First-principles data

crystal	system	method	remark	binding energy of the Ir 4f7/2 photoemission line (zero at the Fermi level, calibrated using one measured line) [eV]	Ir 4f7/2 BE shift from the substrate signal [eV]
Ir(111) surface with a 1/4 ML (2×2) oxygen overlayer in fcc hollow sites	surface Ir atom (bonded to H, O and 9 Ir, and to B of the adsorbate; 1.0 Å below the adsorbate-free surface's top heavy atom; one of 2 alike) beside intact adsorbed BH3, coverage 0.98 per nm²	PBEsol ΔSCF on r2SCAN+rVV10 geometries	its lab check passed, but had no case like this; at best metastable, as a reacted form is lower	61.13	0.32